[OFR2] Ti6CdSn (space group Pmm2) (remark: doubtful: it includes the strain energy of another functional's geometry): formation energy = -0.15 eV/atom
[LDA] VPt2S4Te2 (space group C2/m) (remark: doubtful: it includes the strain energy of another functional's geometry): formation energy = -0.44 eV/atom
[LDA] C7H4BrNSe (space group P21) (remark: doubtful: it includes the strain energy of another functional's geometry): formation energy = 0.10 eV/atom
[PBEsol] Nb2N (diniobium nitride) (space group No. 141): formation energy = -1.00 eV/atom; vs experimental value: Nb2N (phase not stated): formation enthalpy -256 kJ/mol